Relaxed structures from a DFT study of interstitial N near the interface of SiO2 on Si3N4

They can include metastable forms and reference structures, such as a clean host or a free molecule. Learned potentials proposed many of the starting structures, and made any amorphous part.

A periodic cell (H11N82O75Si97, charge -2, net moment 1 μB), relaxed in r2SCAN:
265
Lattice="11.3 0 0 0 11.3 0 0.0291 0.0511 25.4063" pbc="T T T"
O 6.31 10.117 0.115
Si 6.881 8.598 0.228
N 1.796 6.447 0.33
Si 3.224 9.702 0.303
O 10.526 10.567 0.31
O 9.018 5.889 0.353
N 10.724 7.847 0.414
Si 9.651 2.232 0.677
O 5.014 5.898 0.769
N 4.2 8.335 0.793
O 11.107 2.928 0.901
N 1.689 9.236 0.878
Si 1.177 1.997 1.038
Si 6.148 4.779 1.078
N 3.793 11.116 1.073
N 8.329 3.085 1.282
Si 3.494 3.823 1.33
Si 5.528 10.889 1.269
Si 10.023 6.6 1.413
N 6.291 1.019 1.59
O 2.577 2.523 1.648
N 5.109 3.491 1.704
N 9.282 0.845 1.803
N 6.648 7.931 1.804
Si 10.647 11.107 1.879
N 11.217 5.49 1.993
Si 1.54 6.115 1.963
Si 7.795 1.579 2.064
N 0.699 0.865 2.193
N 2.736 4.964 2.332
N 7.132 5.268 2.423
Si 5.049 8.376 2.359
Si 1.331 9.149 2.589
Si 5.533 2.131 2.712
Si 8.059 3.877 2.802
N 11.006 9.743 2.842
N 5.231 10.015 2.774
N 9.173 7.105 2.893
Si 3.78 10.977 2.877
Si 7.417 6.915 2.961
H 10.285 9.041 2.968
N 1.518 7.5 3.085
N 7.094 2.525 3.394
Si 11.006 4.61 3.466
H 3.675 6.815 3.459
N 2.405 10.153 3.507
N 4.345 1.201 3.598
N 0.909 3.421 3.727
N 9.507 3.847 3.739
N 4.428 7.453 3.67
Si 0.734 1.692 3.816
Si 2.433 4.241 3.86
H 9.762 1.907 4.112
N 10.483 1.271 4.417
Si 9.693 6.728 4.546
N 11.193 5.989 4.633
N 6.846 7.4 4.569
N 3.561 3.478 4.839
N 2.472 5.595 4.827
Si 1.415 6.859 4.759
N 1.985 1.128 4.864
Si 3.561 1.835 5.056
N 8.46 5.574 5.108
Si 1.91 10.707 5.098
H 7.434 2.453 5.22
Si 5.258 7.195 5.162
Si 9.04 4.035 5.465
N 0.34 10.419 5.664
Si 10.3 0.326 5.777
N 9.296 7.798 5.845
Si 7.805 6.869 5.925
N 8.093 2.712 5.96
N 4.925 5.67 5.995
Si 3.421 4.811 6.073
N 1.866 7.72 6.203
N 3.093 10.155 6.232
N 8.938 10.699 6.266
H 10.883 5 6.377
H 5.555 10.677 6.436
N 5.079 8.282 6.545
N 4.182 1.546 6.641
N 10.188 4.317 6.653
Si 3.371 8.533 6.793
Si 9.315 9.106 6.902
Si 4.289 11.16 6.979
N 10.765 0.881 7.297
N 2.235 5.206 7.404
Si 5.81 5.291 7.433
N 7.031 6.588 7.404
Si 0.377 10.661 7.375
Si 7.483 2.51 7.563
N 6.135 3.592 7.668
Si 1.829 6.819 7.749
N 7.714 9.185 7.739
Si 7.993 10.925 7.747
N 6.819 0.894 7.892
Si 6.343 8.162 7.863
Si 4.584 2.74 7.962
N 10.78 9.315 7.96
N 1.644 0.219 8.15
N 0.577 3.179 8.289
Si 10.26 3.817 8.252
N 3.168 7.73 8.328
Si 0.548 1.514 8.425
N 8.951 2.732 8.504
Si 1.933 4.107 8.66
N 4.221 10.89 8.701
N 3.207 3.103 8.914
N 4.926 5.594 8.863
N 0.591 7.001 8.963
Si 5.664 0.463 9.216
N 8.898 11.192 9.179
Si 0.253 8.649 9.332
Si 4.302 7.066 9.456
N 5.624 8.198 9.471
Si 2.609 11.005 9.456
Si 9.421 1.488 9.592
N 10.221 4.905 9.578
H 5.298 5.029 9.62
N 5.101 1.953 9.654
N 1.698 9.592 9.917
N 11.098 1.285 9.982
H 9.372 4.874 10.124
N 1.698 4.861 10.201
Si 0.251 5.778 10.208
N 6.466 10.712 10.273
Si 3.587 2.324 10.414
N 2.409 1.028 10.659
Si 8.056 11.212 10.662
N 10.896 8.72 10.912
Si 5.855 9.215 10.856
N 8.424 1.619 10.967
H 8.797 7.072 11.026
N 3.828 6.582 11.052
Si 0.685 0.931 11.398
Si 2.942 5.061 11.365
Si 1.152 9.278 11.514
N 3.69 3.51 11.716
N 11.167 6.274 11.838
Si 9.97 7.557 11.765
O 7.063 8.809 11.919
N 4.466 9.279 11.924
N 8.79 10.783 12.185
Si 3.733 7.761 12.332
N 0.886 10.748 12.315
Si 9.114 1.205 12.454
N 1.99 8.077 12.484
N 10.775 1.727 12.569
O 2.24 5.436 12.795
O 5.521 4.856 12.947
Si 1.145 6.615 12.947
Si 7.52 9.997 12.987
N 6.233 11.152 13.007
Si 4.543 3.555 13.263
N 9.609 8.106 13.333
Si 4.651 10.487 13.308
N 3.534 0.41 13.56
O 5.612 2.41 13.592
O 8.166 1.669 13.702
H 10.313 8.759 13.674
N 4.565 7.155 13.785
Si 5.903 6.068 13.936
O 7.363 6.836 13.937
Si 6.603 1.217 13.955
Si 1.197 10.658 13.983
Si 11.307 1.997 14.145
O 1.248 3.014 14.124
O 2.743 10.617 14.367
O 0.8 6.751 14.544
Si 8.405 7.968 14.521
O 3.618 3.713 14.648
N 7.689 9.52 14.65
O 0.437 0.552 14.728
O 0.608 9.314 14.698
N 4.995 9.649 14.849
Si 4.429 8.116 15.215
O 10.29 2.523 15.29
Si 2.245 3.225 15.384
O 6.073 5.275 15.354
Si 1.283 8.033 15.429
O 6.505 0.613 15.481
O 2.877 8.055 15.644
Si 6.389 10.27 15.594
O 9.121 7.739 15.961
O 2.361 1.799 16.204
O 1.458 4.282 16.435
O 5.378 7.473 16.417
Si 6.17 6.082 16.74
Si 10.246 2.061 16.837
O 10.367 5.688 16.862
O 0.772 8.071 16.969
O 8.745 1.584 17.139
Si 9.218 6.766 17.238
O 6.28 9.997 17.219
Si 1.641 0.835 17.328
O 0.033 0.958 17.282
Si 0.179 4.641 17.418
O 7.678 6.22 17.355
O 1.89 10.503 17.443
O 10.603 3.331 17.757
O 5.378 5.168 17.782
Si 1.186 9.176 18.094
O 4.662 2.782 18.328
Si 7.962 1.817 18.518
O 7.258 3.282 18.536
Si 5.864 10.778 18.572
O 4.386 0.135 18.68
O 6.817 0.746 18.736
O 2.249 1.502 18.691
Si 5.769 3.913 18.699
O 9.62 7.463 18.671
O 11.073 9.655 18.74
O 0.634 5.187 18.87
Si 3.816 1.607 19.063
O 2.091 8.384 19.217
Si 9.953 8.803 19.536
O 9.033 1.515 19.691
O 8.551 9.57 19.759
O 6.029 9.849 19.907
O 5.73 4.569 20.175
O 3.844 6.538 20.21
Si 0.749 4.97 20.467
Si 2.515 7.449 20.488
O 3.913 2.073 20.615
O 1.84 3.787 20.665
Si 7.359 9.833 20.836
O 1.333 6.417 20.965
Si 4.838 5.571 21.075
O 10.575 8.704 21.051
Si 8.967 0.978 21.213
O 10.664 4.524 21.254
Si 3.125 3.204 21.457
O 7.667 11.311 21.486
O 10.24 11.341 21.566
O 2.904 8.433 21.728
O 3.977 4.501 21.947
O 8.966 2.388 22.023
O 5.804 6.484 21.973
O 7.253 8.687 21.982
Si 10.831 9.934 22.11
O 1.115 10.231 22.331
Si 10.053 3.534 22.433
O 2.649 2.417 22.762
Si 6.815 7.376 22.859
O 11.291 2.656 22.968
Si 2.186 9.187 22.955
O 8.107 6.474 23.262
O 10.13 9.459 23.482
Si 1.415 2.905 23.655
O 9.349 4.321 23.667
O 1.462 4.585 23.723
O 1.27 8.132 23.782
O 3.679 6.517 23.985
O 3.213 9.815 24.053
Si 8.349 5.35 24.426
N 6.116 7.761 24.372
Si 2.541 5.477 24.57
H 9.542 1.808 24.708
O 1.52 1.847 24.878
O 6.939 4.747 25.003
Si 4.71 7.139 25.116
Si 9.972 9.252 25.076
O 3.358 4.218 25.18
O 8.45 8.868 25.321
Si 1.081 7.969 25.379

A periodic cell (H11N82O75Si97, charge -1), relaxed in r2SCAN:
265
Lattice="11.3 0 0 0 11.3 0 0.0291 0.0511 25.4063" pbc="T T T"
O 6.304 10.151 0.128
Si 6.872 8.63 0.233
N 1.797 6.474 0.33
Si 3.214 9.74 0.298
O 10.509 10.596 0.311
O 9.009 5.903 0.359
N 10.72 7.872 0.417
Si 9.636 2.262 0.674
O 4.997 5.934 0.783
N 4.189 8.374 0.805
O 11.091 2.954 0.918
N 1.676 9.274 0.866
Si 1.16 2.022 1.044
Si 6.131 4.813 1.076
N 3.78 11.156 1.077
N 8.31 3.111 1.279
Si 3.485 3.837 1.315
Si 5.513 10.923 1.273
Si 10.014 6.625 1.405
N 6.272 1.052 1.605
O 2.565 2.544 1.657
N 5.095 3.524 1.714
N 9.266 0.877 1.811
N 6.633 7.973 1.821
Si 10.626 11.135 1.875
N 11.212 5.516 1.992
Si 1.534 6.14 1.955
Si 7.781 1.609 2.065
N 0.682 0.891 2.205
N 2.723 4.97 2.326
N 7.116 5.295 2.424
Si 5.035 8.424 2.37
Si 1.311 9.199 2.567
Si 5.524 2.168 2.718
Si 8.046 3.906 2.794
N 10.986 9.777 2.842
N 5.212 10.066 2.79
N 9.158 7.119 2.895
H 10.273 9.062 2.945
Si 3.762 11.031 2.879
Si 7.402 6.938 2.953
N 1.488 7.55 3.065
N 7.083 2.56 3.401
Si 10.989 4.627 3.45
H 3.631 6.9 3.478
N 2.389 10.192 3.5
N 4.314 1.276 3.625
N 0.888 3.435 3.732
N 9.498 3.86 3.728
N 4.417 7.496 3.688
Si 0.716 1.703 3.825
Si 2.395 4.251 3.846
H 9.731 1.873 4.093
N 10.472 1.282 4.436
Si 9.668 6.731 4.54
N 11.174 6.009 4.632
N 6.837 7.389 4.581
N 2.431 5.677 4.726
Si 1.359 6.93 4.723
N 1.969 1.149 4.894
N 3.45 3.533 4.983
Si 3.536 1.869 5.109
N 8.451 5.564 5.119
Si 1.903 10.72 5.095
H 7.409 2.476 5.209
Si 5.255 7.22 5.168
Si 9.04 4.026 5.454
N 0.337 10.407 5.659
Si 10.295 0.313 5.778
N 9.278 7.789 5.849
Si 7.796 6.856 5.932
N 8.068 2.721 5.956
Si 3.324 4.996 5.961
N 4.883 5.674 6.027
N 1.87 7.709 6.205
N 3.094 10.152 6.22
H 10.892 4.978 6.347
N 8.93 10.689 6.267
H 5.565 10.687 6.414
N 10.209 4.285 6.63
N 5.081 8.287 6.558
N 4.19 1.544 6.681
Si 3.371 8.536 6.798
Si 9.306 9.094 6.901
Si 4.295 11.14 6.972
N 10.763 0.861 7.3
N 2.299 5.176 7.367
N 7.015 6.566 7.409
Si 0.37 10.638 7.372
Si 5.798 5.286 7.457
Si 7.483 2.499 7.555
N 6.078 3.558 7.661
Si 1.846 6.802 7.742
N 7.709 9.171 7.743
Si 7.993 10.911 7.749
N 6.808 0.883 7.912
Si 6.342 8.15 7.881
N 10.775 9.286 7.947
N 1.647 0.192 8.139
Si 4.696 2.553 8.102
Si 10.288 3.789 8.229
N 0.624 3.155 8.253
N 3.179 7.707 8.323
Si 0.557 1.49 8.418
N 8.95 2.723 8.491
Si 1.987 4.067 8.634
N 4.227 10.848 8.694
N 3.296 3.098 8.887
N 4.909 5.571 8.874
N 0.599 6.954 8.931
Si 5.679 0.371 9.246
N 8.903 11.18 9.172
Si 0.248 8.606 9.31
Si 2.602 10.971 9.448
Si 4.304 7.053 9.472
N 5.631 8.173 9.487
Si 9.419 1.478 9.587
N 10.251 4.857 9.566
H 5.274 5.006 9.634
N 5.114 1.859 9.716
N 1.694 9.554 9.893
N 11.098 1.289 9.968
H 9.417 4.797 10.132
N 1.746 4.84 10.16
Si 0.276 5.735 10.197
N 6.502 10.647 10.28
Si 3.582 2.3 10.436
N 2.396 1.02 10.629
Si 8.082 11.182 10.672
N 10.892 8.666 10.886
Si 5.871 9.171 10.892
N 8.436 1.595 10.967
H 8.796 7.013 11.027
N 3.841 6.568 11.061
Si 0.669 0.912 11.389
Si 2.964 5.047 11.362
Si 1.142 9.237 11.49
N 3.707 3.492 11.71
N 11.183 6.231 11.821
Si 9.97 7.506 11.758
O 7.079 8.773 11.945
N 4.47 9.265 11.931
N 8.807 10.76 12.192
Si 3.736 7.75 12.347
N 0.866 10.716 12.271
Si 9.127 1.188 12.461
N 1.985 8.046 12.459
N 10.794 1.699 12.571
O 2.245 5.405 12.781
Si 1.152 6.586 12.942
O 5.521 4.845 12.954
Si 7.533 9.976 13.004
N 6.247 11.127 13.008
Si 4.555 3.54 13.275
N 9.621 8.067 13.324
Si 4.648 10.476 13.325
N 3.56 0.439 13.496
O 5.615 2.382 13.577
O 8.174 1.66 13.696
H 10.333 8.713 13.662
N 4.57 7.148 13.793
Si 5.906 6.056 13.95
O 7.369 6.817 13.948
Si 1.232 10.615 13.929
Si 6.615 1.196 13.951
Si 0.052 1.97 14.143
O 1.256 3.03 14.131
O 2.804 10.484 14.163
O 0.816 6.733 14.537
Si 8.421 7.943 14.525
O 3.63 3.7 14.649
O 0.572 0.543 14.701
O 0.629 9.297 14.67
N 7.712 9.501 14.659
N 5.016 9.649 14.865
Si 4.443 8.116 15.225
O 10.303 2.446 15.273
Si 2.255 3.226 15.397
O 6.067 5.263 15.366
Si 1.292 8.02 15.426
O 6.525 0.602 15.479
O 2.886 8.057 15.637
Si 6.415 10.26 15.61
O 9.148 7.722 15.958
O 2.373 1.801 16.214
O 1.479 4.291 16.44
O 5.39 7.47 16.42
Si 10.255 2.033 16.834
Si 6.177 6.077 16.75
O 10.377 5.676 16.869
O 0.775 8.07 16.959
O 8.748 1.584 17.143
Si 9.231 6.758 17.245
O 6.299 9.998 17.231
Si 1.65 0.827 17.334
O 0.041 0.925 17.268
Si 0.193 4.633 17.422
O 7.689 6.217 17.352
O 1.907 10.495 17.43
O 10.63 3.31 17.734
O 5.382 5.175 17.798
Si 1.193 9.174 18.088
O 4.66 2.79 18.344
Si 7.965 1.826 18.522
O 7.259 3.29 18.539
Si 5.87 10.785 18.579
O 4.391 0.141 18.681
O 6.821 0.754 18.742
O 2.247 1.494 18.699
Si 5.77 3.917 18.714
O 9.629 7.465 18.674
O 11.081 9.654 18.734
O 0.635 5.176 18.877
Si 3.815 1.609 19.074
O 2.097 8.38 19.21
Si 9.959 8.808 19.537
O 9.039 1.53 19.693
O 8.556 9.572 19.763
O 6.031 9.856 19.913
O 5.735 4.574 20.191
O 3.847 6.544 20.218
Si 0.748 4.976 20.475
Si 2.517 7.454 20.487
O 3.905 2.073 20.628
O 1.833 3.791 20.683
Si 7.362 9.844 20.838
O 1.333 6.424 20.966
Si 4.838 5.578 21.086
O 10.583 8.719 21.052
Si 8.966 0.993 21.215
O 10.658 4.539 21.262
Si 3.123 3.209 21.468
O 7.67 11.321 21.487
O 10.241 0.059 21.571
O 2.901 8.447 21.724
O 8.958 2.402 22.028
O 3.974 4.508 21.957
O 5.797 6.494 21.991
O 7.249 8.704 21.991
Si 10.831 9.952 22.108
O 1.114 10.252 22.337
Si 10.041 3.549 22.435
O 2.645 2.431 22.779
Si 6.806 7.397 22.865
Si 2.187 9.206 22.948
O 11.278 2.675 22.982
O 8.101 6.502 23.275
O 10.126 9.476 23.483
Si 1.404 2.925 23.657
O 9.333 4.334 23.673
O 1.452 4.607 23.732
O 1.271 8.149 23.779
O 3.675 6.548 23.991
O 3.214 9.836 24.051
Si 8.338 5.37 24.426
N 6.109 7.791 24.383
Si 2.538 5.502 24.562
H 9.537 1.828 24.71
O 1.506 1.872 24.89
O 6.922 4.777 25.008
Si 4.699 7.174 25.123
Si 9.963 9.277 25.073
O 3.361 4.241 25.171
O 8.444 8.892 25.342
Si 1.075 7.995 25.372

A periodic cell (H11N82O75Si97, net moment 1 μB), relaxed in r2SCAN:
265
Lattice="11.3 0 0 0 11.3 0 0.0291 0.0511 25.4063" pbc="T T T"
O 6.299 10.149 0.131
Si 6.868 8.628 0.235
N 1.792 6.473 0.333
Si 3.21 9.738 0.302
O 10.503 10.592 0.312
O 8.996 5.903 0.363
N 10.716 7.867 0.418
Si 9.629 2.258 0.677
O 4.989 5.931 0.787
N 4.183 8.372 0.807
O 11.083 2.95 0.925
N 1.67 9.272 0.867
Si 1.153 2.017 1.047
Si 6.121 4.809 1.079
N 3.774 11.154 1.081
N 8.302 3.105 1.283
Si 3.477 3.833 1.316
Si 5.508 10.92 1.275
Si 10.009 6.62 1.402
N 6.265 1.048 1.61
O 2.556 2.54 1.661
N 5.086 3.52 1.72
N 9.26 0.872 1.817
N 6.627 7.971 1.823
Si 10.618 11.129 1.875
N 11.205 5.509 1.992
Si 1.527 6.135 1.955
Si 7.774 1.602 2.069
N 0.676 0.885 2.209
N 2.717 4.966 2.33
N 7.109 5.29 2.426
Si 5.029 8.421 2.368
Si 1.302 9.194 2.566
Si 5.518 2.165 2.72
Si 8.037 3.9 2.796
N 10.979 9.772 2.845
N 5.205 10.061 2.794
Si 7.396 6.932 2.947
N 9.152 7.112 2.895
H 10.265 9.056 2.941
Si 3.755 11.024 2.878
N 1.477 7.545 3.067
N 7.076 2.554 3.408
Si 10.982 4.616 3.445
H 3.626 6.888 3.466
N 2.382 10.185 3.501
N 4.305 1.271 3.627
N 0.882 3.427 3.735
N 9.494 3.847 3.729
N 4.406 7.489 3.684
Si 0.709 1.696 3.823
Si 2.387 4.245 3.846
H 9.722 1.858 4.082
N 10.465 1.28 4.442
Si 9.661 6.719 4.532
N 11.165 5.995 4.635
N 6.83 7.38 4.58
N 2.421 5.671 4.73
Si 1.346 6.921 4.718
N 1.958 1.141 4.9
N 3.437 3.525 4.989
Si 3.525 1.861 5.103
N 8.444 5.549 5.115
Si 1.894 10.713 5.09
H 7.418 2.455 5.206
Si 5.247 7.208 5.155
Si 9.038 4.014 5.452
N 0.327 10.4 5.662
Si 10.284 0.306 5.774
N 9.272 7.775 5.848
Si 7.79 6.84 5.923
N 8.073 2.701 5.959
Si 3.313 4.987 5.959
N 4.873 5.664 6.021
N 1.853 7.7 6.208
N 3.083 10.14 6.222
N 8.924 10.676 6.27
H 10.871 4.981 6.36
H 5.567 10.676 6.391
N 10.189 4.287 6.646
N 5.07 8.274 6.554
N 4.184 1.53 6.678
Si 3.358 8.522 6.79
Si 9.299 9.078 6.895
Si 4.297 11.125 6.951
N 10.743 0.849 7.307
N 2.284 5.168 7.371
Si 5.798 5.269 7.436
N 7.01 6.552 7.401
Si 0.36 10.631 7.368
Si 7.479 2.485 7.55
N 6.072 3.541 7.649
Si 1.83 6.792 7.739
Si 7.992 10.895 7.748
N 7.703 9.159 7.751
N 6.807 0.865 7.913
Si 6.335 8.136 7.854
N 10.765 9.281 7.953
N 1.638 0.191 8.131
Si 4.684 2.544 8.084
Si 10.267 3.787 8.24
N 0.601 3.148 8.27
N 3.169 7.692 8.321
Si 0.543 1.483 8.41
N 8.937 2.712 8.508
Si 1.969 4.059 8.632
N 4.231 10.831 8.681
N 3.28 3.086 8.88
N 4.907 5.545 8.854
N 0.589 6.949 8.946
Si 5.674 0.364 9.23
N 8.891 11.17 9.188
Si 0.244 8.604 9.307
Si 4.299 7.021 9.441
Si 2.606 10.956 9.417
N 5.622 8.15 9.467
Si 9.417 1.468 9.598
N 10.235 4.848 9.588
H 5.275 4.984 9.616
N 5.109 1.851 9.705
N 1.701 9.544 9.88
N 11.101 1.269 9.977
H 9.38 4.829 10.125
N 1.723 4.828 10.167
Si 0.258 5.733 10.206
N 6.48 10.649 10.299
Si 3.582 2.292 10.419
N 2.414 0.986 10.625
Si 8.067 11.177 10.677
Si 5.875 9.144 10.842
N 10.905 8.684 10.899
N 8.446 1.577 10.994
N 3.861 6.518 11.037
H 8.8 7.042 11.049
Si 0.679 0.884 11.383
Si 2.948 5.025 11.351
Si 1.173 9.219 11.477
N 3.7 3.486 11.696
N 11.175 6.247 11.842
Si 9.978 7.535 11.774
O 7.042 8.748 11.94
N 4.471 9.204 11.918
N 8.737 10.743 12.226
Si 3.759 7.659 12.323
N 0.939 10.687 12.29
N 2.032 8.023 12.426
Si 9.113 1.16 12.493
N 10.798 1.621 12.6
O 2.248 5.413 12.781
O 5.576 4.772 12.919
Si 1.159 6.602 12.942
Si 7.465 9.945 13.006
N 6.13 11.098 13.039
O 3.107 1.172 13.128
Si 4.542 3.521 13.258
N 9.618 8.152 13.332
Si 4.669 10.267 13.314
H 10.201 8.956 13.546
O 5.551 2.336 13.649
N 3.231 11.249 13.601
O 8.116 1.601 13.716
N 4.653 7.081 13.756
Si 5.996 5.974 13.911
O 7.452 6.754 13.898
Si 1.555 10.738 13.872
Si 6.567 1.166 13.989
Si 0.087 1.927 14.154
O 1.187 3.095 14.201
O 0.837 6.838 14.529
Si 8.414 7.936 14.529
O 3.611 3.727 14.622
O 0.755 0.541 14.694
O 1.417 9.393 14.708
N 7.571 9.441 14.656
N 4.84 9.572 14.901
O 10.254 2.29 15.23
Si 4.511 7.937 15.246
O 6.173 5.173 15.322
Si 2.253 3.275 15.417
O 6.415 0.533 15.494
Si 1.502 7.983 15.482
Si 6.295 10.196 15.645
O 3.041 7.655 15.835
O 9.123 7.763 15.969
O 2.412 1.839 16.222
O 5.628 7.419 16.332
O 1.536 4.338 16.477
Si 6.319 5.981 16.712
Si 10.235 2.026 16.819
O 10.497 5.77 16.823
O 0.805 8.189 16.915
O 8.738 1.573 17.151
Si 9.302 6.776 17.237
O 0.062 0.97 17.275
O 7.817 6.098 17.327
O 6.156 9.953 17.252
Si 1.669 0.886 17.363
Si 0.22 4.664 17.42
O 1.942 10.559 17.467
O 10.591 3.366 17.621
O 5.455 5.15 17.754
Si 1.202 9.24 18.104
O 4.668 2.798 18.35
Si 7.962 1.797 18.54
O 7.263 3.26 18.584
Si 5.826 10.773 18.621
O 4.368 0.162 18.744
O 6.826 0.707 18.704
O 2.248 1.567 18.719
Si 5.785 3.915 18.728
O 9.663 7.492 18.661
O 11.075 9.7 18.726
O 0.609 5.15 18.899
Si 3.816 1.646 19.112
O 2.084 8.407 19.207
Si 9.967 8.836 19.54
O 9.044 1.499 19.695
O 8.548 9.568 19.764
O 6.021 9.845 19.942
O 5.72 4.608 20.18
O 3.83 6.561 20.206
Si 0.738 4.986 20.502
Si 2.504 7.473 20.487
O 3.921 2.116 20.655
O 1.835 3.813 20.71
Si 7.365 9.842 20.855
O 1.317 6.447 20.958
O 10.6 8.739 21.045
Si 4.828 5.609 21.084
Si 8.967 0.992 21.23
O 10.65 4.551 21.281
Si 3.127 3.241 21.499
O 7.665 11.326 21.489
O 10.24 0.064 21.589
O 2.895 8.462 21.722
O 8.953 2.41 22.02
O 3.977 4.543 21.972
O 5.79 6.529 21.975
O 7.269 8.709 22.01
Si 10.836 9.959 22.123
Si 10.036 3.551 22.448
O 1.116 10.265 22.351
O 2.652 2.448 22.799
Si 6.807 7.4 22.873
O 11.276 2.672 22.98
Si 2.187 9.213 22.956
O 8.091 6.486 23.273
O 10.124 9.466 23.484
Si 1.397 2.926 23.667
O 9.328 4.325 23.69
O 1.442 4.61 23.736
O 1.271 8.15 23.78
O 3.67 6.547 23.992
O 3.216 9.837 24.056
Si 8.327 5.362 24.432
N 6.105 7.787 24.387
Si 2.532 5.501 24.565
H 9.531 1.821 24.714
O 1.495 1.867 24.893
O 6.912 4.769 25.012
Si 4.694 7.171 25.125
Si 9.958 9.271 25.075
O 3.352 4.238 25.173
O 8.439 8.887 25.342
Si 1.071 7.993 25.372
